Crystal  Symmetry  Case  Method  Remark  Result
Sr2FeAsO6  I4/m, #87  Co at the Fe position (CoFe), 1 in 4  PBEsol+DMFT  not the ground state  largest screened d-shell local moment in the paramagnetic phase 4.641 Bohr magnetons; largest equal-time local magnetic moment of any d shell 4.676 Bohr magnetons
Ca3MnGa3Ge2  -  (10-10) film, about 12 Å thick (on the ordered crystal's own axes), with Sr for the outermost Ca  PBEsol+DMFT  -  largest screened d-shell local moment in the paramagnetic phase 3.253 Bohr magnetons; largest equal-time local magnetic moment of any d shell 3.426 Bohr magnetons
Cr3Co  Cmcm, #63  -  PBEsol+DMFT  -  largest screened d-shell local moment in the paramagnetic phase 0.854 Bohr magnetons; largest equal-time local magnetic moment of any d shell 2.087 Bohr magnetons; m*/m_band 2.135
WMoIr3Co3  P-6m2  Fe substituting for Co, 1 in 9  PBEsol+DMFT  -  largest screened d-shell local moment in the paramagnetic phase 0.816 Bohr magnetons; largest equal-time local magnetic moment of any d shell 1.994 Bohr magnetons
Rh2ZnGe  P4/mmm, #123  (110) surface, 4.2 Å film  PBEsol+DMFT  -  largest screened d-shell local moment in the paramagnetic phase 0.052 Bohr magnetons; largest equal-time local magnetic moment of any d shell 1.130 Bohr magnetons; m*/m_band 1.125
VP4  C2/m, #12  (001) surface, 19.5 Å film  PBEsol+DMFT  -  largest screened d-shell local moment in the paramagnetic phase 0.492 Bohr magnetons; largest equal-time local magnetic moment of any d shell 1.903 Bohr magnetons; m*/m_band 1.359
Hf4Nb2Al3C3  C2/c, #15  In at the Al position (InAl) (site 2 of 2), 1 in 6  PBEsol+DMFT  -  largest screened d-shell local moment in the paramagnetic phase 0.110 Bohr magnetons; largest equal-time local magnetic moment of any d shell 1.693 Bohr magnetons
Ir3CoSi2  Pmc21, #26  -  PBEsol+DMFT  -  largest screened d-shell local moment in the paramagnetic phase 0.494 Bohr magnetons; largest equal-time local magnetic moment of any d shell 1.478 Bohr magnetons
MoVSe3Te  P3m1, #156  Bi at the vanadium position (Bi_V), 1 in 4  PBEsol+DMFT  -  largest screened d-shell local moment in the paramagnetic phase 0.694 Bohr magnetons; largest equal-time local magnetic moment of any d shell 1.956 Bohr magnetons
TiSSe  Cmc21, #36  -  PBEsol+DMFT  -  largest screened d-shell local moment in the paramagnetic phase 0.037 Bohr magnetons; largest equal-time local magnetic moment of any d shell 1.458 Bohr magnetons; m*/m_band 1.093
Mn2CoAl  F-43m, #216  W at the Co position (WCo), 25% W  PBEsol+DMFT  -  largest screened d-shell local moment in the paramagnetic phase 3.003 Bohr magnetons; largest equal-time local magnetic moment of any d shell 3.304 Bohr magnetons
ScNiP  Pnma, #62  -  PBEsol+DMFT  -  largest screened d-shell local moment in the paramagnetic phase 0.040 Bohr magnetons; largest equal-time local magnetic moment of any d shell 0.978 Bohr magnetons; m*/m_band 1.106
TaMoFe4  F-43m, #216  Re at the Mo position (ReMo), 1 in 4  PBEsol+DMFT  -  largest screened d-shell local moment in the paramagnetic phase 0.930 Bohr magnetons; largest equal-time local magnetic moment of any d shell 2.032 Bohr magnetons
HfTa2Mn3  P4/mmm, #123  (110) surface, 4.3 Å film  PBEsol+DMFT  -  largest screened d-shell local moment in the paramagnetic phase 1.286 Bohr magnetons; largest equal-time local magnetic moment of any d shell 2.337 Bohr magnetons; m*/m_band 2.176
CoRh2S4  Fd-3m  -  PBEsol+DMFT  -  largest screened d-shell local moment in the paramagnetic phase 0.385 Bohr magnetons; largest equal-time local magnetic moment of any d shell 1.525 Bohr magnetons
CrV2S4  P-1, #2  -  PBEsol+DMFT  -  largest screened d-shell local moment in the paramagnetic phase 2.732 Bohr magnetons; largest equal-time local magnetic moment of any d shell 3.079 Bohr magnetons